Simulation summary

Calculations on TaTi2Mo3 (P4/mmm) with PET-MAD-S 1.6 (machine-learned potential) yield an elastic tensor component C44 of 28.94 GPa, a Poisson's ratio (Hill) of 0.394, a speed of sound (longitudinal, polycrystalline) of 4.711 km s⁻¹, a transverse elastic wave velocity in the polycrystal of 1.968 km s⁻¹ and a θD^el of 261.8 K.

With r2SCAN meta-GGA, we obtain for TlGeI3 (R-3) an elastic tensor component C44 of 4.20 GPa.

With MACE-MPA-0 (machine-learned potential), we obtain for Ag3NO3S (R3c) an elastic tensor component C44 of 14.33 GPa, a max. Γ phonon freq. (computed cell) of 935.8 1/cm, a Poisson's ratio (Hill) of 0.304, a speed of sound (longitudinal, polycrystalline) of 2.750 km s⁻¹, a transverse elastic wave velocity in the polycrystal of 1.458 km s⁻¹ and a θD^el of 196.1 K.

With GFN1-xTB (tight binding), we obtain for Pd7Tl (I4/mmm) an elastic tensor component C44 of 30.02 GPa, a Poisson's ratio (Hill) of 0.412, a speed of sound (longitudinal, polycrystalline) of 3.528 km s⁻¹, a transverse elastic wave velocity in the polycrystal of 1.367 km s⁻¹ and a θD^el of 180.9 K.

Calculations on Ba2P (Fm-3m) with HSE06 hybrid DFT yield an elastic tensor component C44 of 9.18 GPa, a Poisson's ratio (Hill) of 0.303, a speed of sound (longitudinal, polycrystalline) of 3.304 km s⁻¹, a transverse elastic wave velocity in the polycrystal of 1.756 km s⁻¹ and a θD^el of 174.4 K.

Calculations on ordered Sr0.5Ca0.5Al0.5Ga0.5 (F-43m) with DFT (PBEsol) yield an elastic tensor component C44 of 38.88 GPa, a ħω_p (directional average) of 4.803 eV, an orientationally averaged ρλ figure of merit of 14.84 10⁻¹⁶ Ω m², a Poisson's ratio (Hill) of 0.234, a speed of sound (longitudinal, polycrystalline) of 4.386 km s⁻¹ and a transverse elastic wave velocity in the polycrystal of 2.586 km s⁻¹.

With MACE-MPA-0 (machine-learned potential), we obtain for ZrAg2Au (I4/mmm) an elastic tensor component C44 of 50.22 GPa, a Poisson's ratio (Hill) of 0.373, a speed of sound (longitudinal, polycrystalline) of 3.716 km s⁻¹, a transverse elastic wave velocity in the polycrystal of 1.672 km s⁻¹ and a θD^el of 212.3 K.

Calculations on BaB2C2 (I4/mcm) with PET-OMAD-S (machine-learned potential) yield an elastic tensor component C44 of 53.23 GPa, a Poisson's ratio (Hill) of 0.226, a speed of sound (longitudinal, polycrystalline) of 7.133 km s⁻¹, a transverse elastic wave velocity in the polycrystal of 4.247 km s⁻¹ and a θD^el of 595.5 K.

With GFN1-xTB (tight binding), we obtain for Ga4SiO4 (I-4) an elastic tensor component C44 of 19.03 GPa, a Poisson's ratio (Hill) of 0.349, a speed of sound (longitudinal, polycrystalline) of 4.618 km s⁻¹, a transverse elastic wave velocity in the polycrystal of 2.225 km s⁻¹ and a θD^el of 287.3 K.

Calculations on HfTiMnRu (P4mm) with PET-OMat-S (machine-learned potential) yield an elastic tensor component C44 of 54.80 GPa, a Poisson's ratio (Hill) of 0.318, a speed of sound (longitudinal, polycrystalline) of 5.125 km s⁻¹, a transverse elastic wave velocity in the polycrystal of 2.648 km s⁻¹ and a θD^el of 356.5 K.

With SevenNet-l3i5 (machine-learned potential), we obtain for YRuPO (P4/nmm) an elastic tensor component C44 of 20.84 GPa, a Poisson's ratio (Hill) of 0.344, a speed of sound (longitudinal, polycrystalline) of 5.422 km s⁻¹, a transverse elastic wave velocity in the polycrystal of 2.647 km s⁻¹ and a θD^el of 350.9 K.

With r2SCAN meta-GGA, we obtain for IrF3 (R-3c) an elastic tensor component C44 of 53.85 GPa, a Poisson's ratio (Hill) of 0.312, a speed of sound (longitudinal, polycrystalline) of 3.571 km s⁻¹, a transverse elastic wave velocity in the polycrystal of 1.865 km s⁻¹ and a θD^el of 270.1 K.

With SevenNet-l3i5 (machine-learned potential), we obtain for CsScTe2 (R-3m) an elastic tensor component C44 of 13.97 GPa, a Poisson's ratio (Hill) of 0.309, a speed of sound (longitudinal, polycrystalline) of 3.031 km s⁻¹, a transverse elastic wave velocity in the polycrystal of 1.594 km s⁻¹ and a θD^el of 159.1 K.

When Fe (Im-3m) at ambient pressure is measured, the longitudinal speed of sound is 5.85 km/s (polycrystal, 293 K) and the transverse speed of sound is 3.23 km/s (polycrystal, 293 K). When Fe (α, Im-3m) at ambient pressure is measured, the Poisson's ratio is 0.28 (293 K) and the Debye temperature is 470 K. Calculations on Fe (Fm-3m) (P = 7.5 GPa) with DFT-LDA (remark: doubtful) yield an elastic tensor component C44 of 295.7 GPa, a Poisson's ratio (Hill) of 0.265, a speed of sound (longitudinal, polycrystalline) of 8.187 km s⁻¹, a transverse elastic wave velocity in the polycrystal of 4.630 km s⁻¹ and a θD^el of 725.6 K.

With PET-OMAD-S (machine-learned potential), we obtain for ScZrSnN (P-3m1) an elastic tensor component C44 of 72.44 GPa, a Poisson's ratio (Hill) of 0.269, a speed of sound (longitudinal, polycrystalline) of 5.598 km s⁻¹, a transverse elastic wave velocity in the polycrystal of 3.149 km s⁻¹ and a θD^el of 408.6 K.

With MACE-MPA-0 (machine-learned potential), we obtain for ordered Ba0.5Ca0.5SO4 (R-3) an elastic tensor component C44 of 30.82 GPa, a Poisson's ratio (Hill) of 0.270, a speed of sound (longitudinal, polycrystalline) of 4.619 km s⁻¹, a transverse elastic wave velocity in the polycrystal of 2.594 km s⁻¹ and a θD^el of 351.5 K.

Calculations on In3Ga2AlAs6 (P3m1) with DFT (PBEsol) yield an elastic tensor component C44 of 25.45 GPa, a Poisson's ratio (Hill) of 0.284, a hardness (Vickers, empirical estimate) of 4.645 GPa, a speed of sound (longitudinal, polycrystalline) of 4.416 km s⁻¹, a transverse elastic wave velocity in the polycrystal of 2.425 km s⁻¹ and a θD^el of 273.8 K.

With MACE-MPA-0 (machine-learned potential), we obtain for ZrNb3C3 (R3m) an elastic tensor component C44 of 12.63 GPa and a Poisson's ratio (Hill) of 0.397.

With SevenNet-0 (machine-learned potential), we obtain for Cs2K2ZnSb2 (R-3m) an elastic tensor component C44 of 4.60 GPa, a Poisson's ratio (Hill) of 0.228, a speed of sound (longitudinal, polycrystalline) of 2.053 km s⁻¹, a transverse elastic wave velocity in the polycrystal of 1.218 km s⁻¹ and a θD^el of 108.8 K.

Calculations on Fe2RuAl3 (P4/mmm) with r2SCAN meta-GGA (remark: doubtful: it relaxed to a cell whose proportions differ from the given one's by over 8%) yield an elastic tensor component C44 of -3778 GPa and a largest local spin magnetic moment μ_spin of 2.165 μB.

Calculations on Hf4CN3 (P4/mmm) with MACE-MPA-0 (machine-learned potential) yield an elastic tensor component C44 of 144.2 GPa, a Poisson's ratio (Hill) of 0.265, a speed of sound (longitudinal, polycrystalline) of 6.093 km s⁻¹, a transverse elastic wave velocity in the polycrystal of 3.446 km s⁻¹ and a θD^el of 501.1 K.

Calculations on Sc2Fe3Ir (R-3m) with SevenNet-l3i5 (machine-learned potential) yield an elastic tensor component C44 of 51.88 GPa, a Poisson's ratio (Hill) of 0.318, a speed of sound (longitudinal, polycrystalline) of 4.958 km s⁻¹, a transverse elastic wave velocity in the polycrystal of 2.561 km s⁻¹ and a θD^el of 348.2 K.

Calculations on ScPt2Zn2Ga2 (R-3m) with PET-MAD-S 1.6 (machine-learned potential) yield an elastic tensor component C44 of 23.13 GPa, a Poisson's ratio (Hill) of 0.349, a speed of sound (longitudinal, polycrystalline) of 3.991 km s⁻¹, a transverse elastic wave velocity in the polycrystal of 1.920 km s⁻¹ and a θD^el of 253.5 K.

Calculations on MgTiZn2 (Fm-3m) with DFT (PBEsol) yield an elastic tensor component C44 of 81.18 GPa, a ħω_p (directional average) of 3.568 eV, an orientationally averaged ρλ figure of merit of 17.66 10⁻¹⁶ Ω m², a Poisson's ratio (Hill) of 0.256, a speed of sound (longitudinal, polycrystalline) of 5.473 km s⁻¹ and a transverse elastic wave velocity in the polycrystal of 3.133 km s⁻¹.